Simulation summary

rSCAN predicts that Ba3SrSi8 in Cmmm has a calculated band gap of 0.00 eV. SevenNet-0+D3(BJ) (machine-learned potential) gives muriate of potash a shear modulus (Hill average) of 11.55 GPa, a Young's modulus (Hill average) of 29.32 GPa, an elastic constant C11 of 49.35 GPa, an elastic constant C12 of 7.15 GPa, an elastic constant C44 of 7.53 GPa and a Poisson's ratio (Hill average) of 0.270. Measurements on it find a shear modulus of 10 GPa (cubic, 293 K, polycrystal average from single-crystal data), a Young's modulus of 25 GPa (cubic, polycrystal, 293 K), a C11 of 40.69 GPa (NaCl type, single crystal, 298 K, adiabatic), a C12 of 6.9 GPa (cubic, single crystal, 298 K, adiabatic), a C44 of 6.31 GPa (cubic, single crystal, 298 K) and a Poisson's ratio of 0.278 (rock salt, 295 K, Hill average from single-crystal elastic constants, ultrasonic pulse).